Simulation summary

1. PtRh₂MgB (P4/mmm), neutral Rh-on-Mg antisite, 30-atom cell, chemical potentials of the pure elements: HSE06 (remark: doubtful: it includes the strain energy of another functional's geometry) formation energy E_f 3.63 eV
2. Ga2SeS (R-3m), neutral Ga vacancy (next to 1 Ga and 3 Se), 32-atom cell, from the pure elements: r2SCAN+D3(BJ) formation energy E_f 2.91 eV